First-principles data

With DFT-r2SCAN, we obtain for Ba$_{2}$TiSiP$_{4}$ [P$\bar{4}$m2] a calculated band gap of 0.00 eV.
Calculations on La4O5 [P-3m1] with DFT-r2SCAN yield a ρ of 6.36 g/cm3, a signed distance to the hull of all other phases (positive above) of 8 meV/atom, an E$_{coh}$ per atom of 6.73 eV per atom and a density of states at the Fermi level of 0.06 per eV per atom.
Calculations on La$_{2}$ZnNiS$_{6}$ [Pc] with r²SCAN+rVV10 yield an atomic volume of 21.0 Å^3/atom.
Calculations on SiP$_{2}$N$_{4}$S [P2$_{1}$] with r²SCAN+rVV10 yield an atomic volume of 12.9 Å^3/atom.
With r²SCAN+U+rVV10, we obtain for CuFeGaRhO$_{5}$ [P3m1] an atomic volume of 11.0 Å^3/atom.
With r²SCAN+U, we obtain for Ga2Cr2VO8 [C2/m] a largest local moment of 2.40 Bohr magnetons, a μ$_{0M}$ of 0.00 T and a ferromagnetic stabilization energy relative to the lowest competing magnetic order of -0.8 meV per magnetic atom.
With DFT-r2SCAN, we obtain for CsNi$_{3}$Ag$_{5}$ [P6/mmm] (remark: the magnetic order is undecided) a net magnetization of 0.15 μB/atom.
Calculations on PdSe$_{2}$I$_{6}$ [P$\bar{1}$] (scheme: MBD-FI, parts: chains) with HSE06+TS yield an interchain binding energy (HSE06+TS) of 119 meV/Å.
Calculations on the (111) surface of Sc$_{6}$Ni$_{8}$Pt$_{8}$Si$_{7}$ [Fm$\bar{3}$m] with DFT-r2SCAN yield a surface energy σ of 1.75 J m-2.
Calculations on CaCuCoF7 [Imma] with r²SCAN+U yield an atomic volume of 13.0 Å^3/atom.
With r²SCAN+U, we obtain for LiMnCrO4 [P3121] a bulk modulus of 143 GPa.
Calculations on sulfur(IV) fluoride [P$\bar{4}$2$_{1}$m] (spin-restricted) with r²SCAN+rVV10 yield an atomic volume of 15.0 Å^3/atom.